Calculated properties

The reaction SiH4(g) → SiH3* + H* (dissociative adsorption; SiH3 goes to the As atom and H to the In atom) at two bonded surface atoms (bare In and bare As) on clean InAs (110) (surface cell area 1.57 nm²) was studied in transition-state theory on r2SCAN+rVV10 (remark: this method missed its lab check on barriers), where its log10(rate/s⁻¹) per free site from the gas at 1 Torr, 400 °C equals -4.4, its log10(rate/s⁻¹) per free site from the gas at 1 Torr, 550 °C equals -3.1, its log10(rate/s⁻¹) per free site from the gas at 1 Torr, 700 °C equals -2.1, its log10 of the rate coefficient in s⁻¹ for crossing the barrier out of the adsorbed state at 400 °C equals 2.7, its log10 of the rate coefficient in s⁻¹ for crossing the barrier out of the adsorbed state at 550 °C equals 4.3 and its log10 of the rate coefficient in s⁻¹ for crossing the barrier out of the adsorbed state at 700 °C equals 5.5.
Within transition-state theory on rev-vdW-DF2//r2SCAN+rVV10, the reaction O-InMe(dmp)* + H2O → O-In(OH)(dmp)* + CH4 (co-reactant's ligand exchange; following O-H* + InMe2(dmp) → O-InMe(dmp)* + CH4; the grafted In is bonded to one O and one OH of the surface; dmp = 3-dimethylaminopropyl) on hydroxylated wurtzite ZnO(0001), with 5.6 bridging OH per nm² (1.08 nm² cell) (remark: r2SCAN+rVV10 missed its lab check on barriers; a higher saddle may lie on the way; other bonds change too; the polar slab has an unscreened field; the reference surface relaxed to a lower form) is found to have a log10(rate/s⁻¹) per free site from the gas at 1 Torr, 200 °C of -3.0, a log10(rate/s⁻¹) per free site from the gas at 1 Torr, 300 °C of -2.1, a log10(rate/s⁻¹) per free site from the gas at 1 Torr, 400 °C of -1.5, a log10 of the rate coefficient in s⁻¹ for crossing the barrier out of the adsorbed state at 100 °C of -4.7, a log10 of the rate coefficient in s⁻¹ for crossing the barrier out of the adsorbed state at 200 °C of -0.8 and a log10 of the rate coefficient in s⁻¹ for crossing the barrier out of the adsorbed state at 300 °C of 1.8.
Within transition-state theory on r2SCAN+rVV10, the reaction N2H4 → NHNH2* + H* (dissociative adsorption) on bare GaAs(110) (1.35 nm² cell) (remark: this method missed its lab check on barriers) is found to have a log10(rate/s⁻¹) per free site from the gas at 1 Torr, 400 °C of -1.4, a log10 of the rate coefficient in s⁻¹ for crossing the barrier out of the adsorbed state at 100 °C of -10.4, a log10 of the rate coefficient in s⁻¹ for crossing the barrier out of the adsorbed state at 200 °C of -5.7, a log10 of the rate coefficient in s⁻¹ for crossing the barrier out of the adsorbed state at 300 °C of -2.6 and a log10 of the rate coefficient in s⁻¹ for crossing the barrier out of the adsorbed state at 400 °C of -0.5.
Within transition-state theory on HSE06-D3(BJ)//r2SCAN+rVV10, the reaction H2(g) + C2H5* → H* + C2H6(g) (exchange with a surface group; the molecule's H atom bonds to the surface group's C atom, and the rest of the molecule stays on the surface) at a surface Ga atom on otherwise clean GaN(11-20) (a neighbouring N bears H, 1.14 nm² cell) (remark: not checked against measurements) is found to have a log10(rate/s⁻¹) per free site from the gas at 1 Torr, 700 °C of -1.5, a log10(rate/s⁻¹) per free site from the gas at 1 Torr, 900 °C of -0.7 and a log10(rate/s⁻¹) per free site from the gas at 1 Torr, 1100 °C of -0.1.
The reaction SiCl4 → SiCl3* + Cl* (dissociative adsorption) on clean platinum (111) surface (surface cell area 1.07 nm²) was studied in transition-state theory on rev-vdW-DF2//r2SCAN+rVV10 (remark: r2SCAN+rVV10 missed its lab check on barriers; its electronic state is in doubt), where its log10(rate/s⁻¹) per free site from the gas at 1 Torr, 300 °C equals 4.3 and its log10(rate/s⁻¹) per free site from the gas at 1 Torr, 400 °C equals 3.9.
The reaction O-Ge(OMe)3* + H2O → O-Ge(OH)(OMe)2* + MeOH (co-reactant's ligand exchange; following O-H* + Ge(OMe)4 → O-Ge(OMe)3* + MeOH; the grafted Ge is bonded to one O of the surface) on α-cristobalite SiO2(101) with a single-silanol surface concentration of 4.9 × 10¹⁴ cm⁻² (1.63 nm² surface cell) was studied in transition-state theory on HSE06-D3(BJ)//r2SCAN+rVV10 with a ωB97M-V cluster correction (remark: r2SCAN+rVV10 missed its lab check on barriers; a higher saddle may lie on the way; this method's largest rise lies between other states), where its log10(r/s⁻¹) per free site from the gas at 1 Torr and 100 °C equals -0.2, its log10(r/s⁻¹) per free site from the gas at 1 Torr and 200 °C equals 0.3, its log10(r/s⁻¹) per free site from the gas at 1 Torr and 300 °C equals 0.6, its log10(r/s⁻¹) per free site from the gas at 1 Torr and 400 °C equals 0.9, its common logarithm of the rate coefficient in s⁻¹ for reaction from the adsorbed state at T = 100 °C equals 1.6 and its common logarithm of the rate coefficient in s⁻¹ for reaction from the adsorbed state at T = 200 °C equals 4.0.
The etch step (*N)SiF3 + COF2(g) → *N(COF) + SiF4(g) (COF2 breaking the last Si-N back bond; once the site has reacted with 2 HF) on β-Si3N4(0001) with 6.0 F and 6.0 NH per nm² (1.50 nm² cell) was studied in transition-state theory on HSE06-D3(BJ)//r2SCAN+rVV10 (remark: r2SCAN+rVV10 missed its lab check on barriers), where its log10(r/s⁻¹) for barrier crossing per vacant site from the gas at 1 Torr and 25 °C equals -43.1, its log10(r/s⁻¹) for barrier crossing per vacant site from the gas at 1 Torr and 250 °C equals -24.5, its log10(r/s⁻¹) for barrier crossing per vacant site from the gas at 1 Torr and 600 °C equals -14.4, its common logarithm of the rate coefficient in s⁻¹ for crossing the barrier from the adsorbed state at 25 °C equals -37.1, its common logarithm of the rate coefficient in s⁻¹ for crossing the barrier from the adsorbed state at 250 °C equals -16.7 and its common logarithm of the rate coefficient in s⁻¹ for crossing the barrier from the adsorbed state at 600 °C equals -5.7.
Within transition-state theory on rev-vdW-DF2//r2SCAN+rVV10, the ligand transfer F* + SiCl3(CH3) → Cl* + SiFCl2(CH3), which hands Cl to a top Ga atom (originally bonded to 5 F) on GaF3(01-12) slab at its fivefold-coordinated site (surface unit cell of 2.01 nm²) (remark: r2SCAN+rVV10 missed its lab check on barriers) is found to have a log10(rate/s⁻¹) per free site, from the gas at 1 Torr and 150 °C of 2.1, a log10(rate/s⁻¹) per free site, from the gas at 1 Torr and 250 °C of 1.7, a log10(rate/s⁻¹) per free site, from the gas at 1 Torr and 350 °C of 1.4, a log10 of the unimolecular rate constant in s⁻¹ at 150 °C, adsorbed state to transition state of 6.9, a log10 of the unimolecular rate constant in s⁻¹ at 250 °C, adsorbed state to transition state of 7.9 and a log10 of the unimolecular rate constant in s⁻¹ at 350 °C, adsorbed state to transition state of 8.5.